Simulation summary

[r2SCAN ΔSCF on r2SCAN+rVV10 geometries] hydroxylated wurtzite ZnO(0001), with 5.6 bridging OH per nm², surface Zn atom (bonded to 3 O, and to N of the adsorbate; 0.7 Å below the adsorbate-free surface's top heavy atom) beside the adsorbed product of the step O-H* + Zr(NMe2)4 → O-Zr(NMe2)3* + HNMe2, coverage 0.92 per nm² (remark: its lab check passed, but had no case like this; the slab has an unscreened polarization field; the product may have lower forms): final-state component of the Zn 2p3/2 CLS (referenced to the substrate line) = 0.30 eV
[ωB97M-V/SMD//B3LYP-D4] the second transition state in the aqueous cleavage of the Si-Cl bond of Si(OSiH3)(OH)2-Cl (a cluster model of SiO2 with leftover Cl) by acid hydrolysis with H3O⁺, 3 further explicit waters, etchant at 1 mol/L, associative path; at this point: Si-Cl breaks and H transfer: Wiberg bond order (WBO) of the silicon–chlorine bond to the leaving group = 0.37, intrinsic atomic orbital (IAO) charge on the Si center = 1.85 e, charge of the departing Cl atom in the intrinsic atomic orbital basis = -0.66 e
[r2SCAN+rVV10] a 2-atom Cu cluster on a free monolayer of MoS2, with one top S in 16 missing, lowest heaped or upright form: min. d(Cu–Cu), intracluster = 2.23 Å, shortest interatomic distance to S in the surface = 2.25 Å, net atomic charge summed over the cluster, Bader method = 0.27 e, cluster-projected net spin moment, Hirshfeld scheme = 0.0 μB, cluster–support adhesion energy, E_adh (gas-phase cluster fixed in the adsorbed geometry as reference, positive for binding) = 1.85 eV
[RPBE//rev-vdW-DF2] CH3 loss from Si(CH3)(OC(CH3)(CHC(CH3)(O)))* on Ru(0001) to give SiOC(CH3)(CHC(CH3)(O))* and CH3*: activation energy from the adsorbed reactant = 1.70 eV
[r²SCAN] InGaZnO4 (P2/m), W_{In}, with its cations ordered, on the In site with 6 O neighbours at a mean 2.19 Å, net spin 0 μB at charge +3 and 1 μB at charge +2 (remark: from an extrapolated curve; such barriers missed their lab check, and real ones can be far lower): E_b,n (classical, CC diagram, q = +3 before capture) = 0.07 eV, ΔE_b for e⁻ capture (Marcus), initial charge state +3 = 0.04 eV, Marcus activation energy for hole capture by the defect in charge state +2 = 0.03 eV
[binary-encounter-Bethe (BEB) theory on Hartree-Fock orbitals with an ωB97M-V threshold] gaseous GaHCl2, name: dichlorohydridogallium (remark: not checked against measurements): electron-impact total ionization cross section (TICS) at 100 eV = 9.03 Å², electron-impact total ionization cross section (TICS) at 200 eV = 7.16 Å², electron-impact total ionization cross section (TICS) at 500 eV = 4.31 Å², electron-impact total ionization cross section (TICS) at 1000 eV = 2.67 Å²
[PBE0-D3(BJ)//ωB97X-D3(BJ)] dissociative electron attachment to gas-phase LiF yielding F⁻ and Li (remark: not checked against measurements): reaction threshold energy from thermochemistry at 0 K = 2.39 eV
[RPBE//rev-vdW-DF2] reaction of adsorbed MoO2(NH)Br with adsorbed H to produce adsorbed MoO2(NH) and HBr on the Mo/N-terminated (001) surface of β-Mo2N (remark: the program warned about an electronic state; only an estimate, as no saddle converged): reaction barrier referenced to the separately adsorbed reactants = 2.73 eV
[RPA@PBEsol//r2SCAN+rVV10] MeOH adsorbed on Si(100)-(2×1), with one OH and one H on each dimer, and every OH on the same side of the row, coverage 0.85 per nm², intact (remark: not checked against measurements): adsorption energy (negative if bound) = -0.61 eV
[ωB97M-V/C-PCM//B3LYP-D4] Si nitride Si-N bond cleavage by HF2⁻ (Si(OH)3-NHSiH3 cluster, aqueous phase), 3 further explicit waters, etchant at 1 mol/L, associative path (remark: this method missed its lab check): relative Gibbs energy of the post-reaction complex (25 °C, separated reactants as zero) = -31.8 kJ/mol
[optB88-vdW//r2SCAN+rVV10] amorphous SiO2 with 4.1 OH/nm², Mo(CO)6 adsorbed on a full inhibitor layer of 2,2,6,6-tetramethyl-3,5-heptanedione (enol) (bound by Hthd + OH* → C11H19O2* + H2O; 1.4 per nm²), 1.45 nm² cell (remark: not checked against measurements; one patch of a glass that a learned potential made; the reference layer relaxed to a lower form; the slab has a lower form): adsorption energy for molecular (undissociated) adsorption, negative if favorable = -0.76 eV
[transition-state theory on ωB97M-V//r2SCAN+rVV10] W native oxide, modeled as a-WO3 with 4.1 OH/nm², reaction O-H* + Hf(OtBu)4 → O-Hf(OtBu)3* + tBuOH (Hf(OtBu)4 = tetrakis(tert-butoxo)hafnium), 1.46 nm² cell, gas at 10 Pa (remark: r2SCAN+rVV10 missed its lab check on sticking probabilities; an upper limit; no saddle was found; one patch of a glass that a learned potential made): log₁₀ of the net reaction rate per surface site (s⁻¹) at 150 °C, side reactions ignored = 4.1, log₁₀ of the net reaction rate per surface site (s⁻¹) at 250 °C, side reactions ignored = 4.0, log₁₀ of the net reaction rate per surface site (s⁻¹) at 350 °C, side reactions ignored = 4.0, log₁₀ of the net reaction rate per surface site (s⁻¹) at 450 °C, side reactions ignored = 4.0
[r2SCAN-D4//ωB97X-D3(BJ)] the gas-phase ion-pair formation e⁻ + AsHF → AsH⁺ + F⁻ + e⁻ (remark: not checked against measurements): reaction threshold energy from thermochemistry at 0 K = 10.74 eV
[ωB97M-V//ωB97X-D3(BJ)] gaseous SiF3, name: silicon trifluoride: ΔE_relax (cation, neutral geometry → cation geometry) = -1.54 eV, anion energy change on optimisation from the neutral molecule's geometry = -0.74 eV
[r2SCAN+rVV10 on r2SCAN geometries] bare 4H-SiC(11-20), recoil ejection of C from the surface, kick along the outward normal to the C atom, which has 3 C-Si bonds to the surface and is outermost, 1.07 nm² cell at 0 K (remark: not checked against measurements): unrelaxed binding energy of C (cost of removal as a neutral atom, all atoms fixed) = 9.29 eV
[r2SCAN on r2SCAN+rVV10 geometries] V-doped 2H-MoSe2 (P63/mmc) with 3.12% of Mo sites substituted (5.0×10²⁰ cm⁻³), bulk layered crystal, periodic array of neutral dopants, at the undoped r2SCAN+rVV10 lattice, no spin-orbit coupling (remark: not checked against measurements): energy of the VBM above the Fermi level for the undoped host at the same hole concentration, assuming rigid bands = 0.240 eV, electronic density of states at E_F from the undoped band structure, held rigid with the same number of valence band holes = 3.3e+21 per eV per cm³